rVV10 run on C10H24Cu2N4O8 [P-1], 0.5 GPa (remark: not the ground state; doubtful: two programs disagree under rVV10) finished: orientationally averaged effective hole mass (harmonic average) = 3.241 m0
r2SCAN run on ScB4Sb5 [I-4] finished: average volume per atom = 21.3 Å3/atom
HSE06 run on Au2ZnSiS2Te2 [C2] finished: theoretical direct band gap = 2.321 eV, median photon energy of the optical transitions = 4.966 eV
vdW-DF2 run on IrSn4 [Ccce], +1% uniaxial strain along [001] (remark: doubtful) finished: electronic density of states near the Fermi level (within about 0.2 eV) = 0.403 states/eV per atom